We ran HISS on interstitial H in amorphous In-Ga-Sn oxide (In:Ga:Sn = 4:1:1) (remark: a learned potential made the glass; not checked against measurements) and found that its width (standard deviation) of the distribution of (+1/-1) transition levels over sites (charge -1 limited to the hydride form) is 0.27 eV.
When hydrogen-occupied oxygen vacancy (one H) in a-Al-Sn-Zn-O, metal atomic ratio Al:Sn:Zn = 1:2:4 is calculated with r²SCAN (remark: a learned potential made the glass; not checked against measurements; the RPA puts such levels lower in energy; some of its traps are shallow in r2SCAN, and may ionise in a larger cell; at some sites another trap is over 1 eV lower), the standard deviation over sites of the Fermi level at which charge states +1 and -1 have equal formation energy is 0.34 eV and the standard deviation of the (+1/-1) charge transition level over sites, after any downhill hop in each charge state is 0.32 eV.
When the Cl-for-O substitution in amorphous Ga-Zn oxide with 1 Ga to every 2 Zn is calculated with HSE06 (relaxed in HSE06) (remark: a learned potential made the glass; not checked against measurements; some of its traps are shallow in r2SCAN, and may ionise in a larger cell), the standard deviation over sites of the Fermi level at which charge states +1 and -1 have equal formation energy is 0.25 eV.
When interstitial H in amorphous In-Si-Zn oxide (In:Si:Zn = 3:1:2) is calculated with HISS (remark: a learned potential made the glass; not checked against measurements), the width (standard deviation) of the distribution of (+1/-1) transition levels over sites (charge -1 limited to the hydride form) is 0.32 eV.
We ran DD-PBE0 on interstitial H in amorphous In-Ga-Zn-O with an In:Ga:Zn atomic ratio of 5:1:3 (remark: a learned potential made the glass; not checked against measurements; some of its traps are shallow in r2SCAN, and may ionise in a larger cell) and found that its standard deviation over sites of the Fermi level at which charge states +1 and -1 have equal formation energy is 0.17 eV.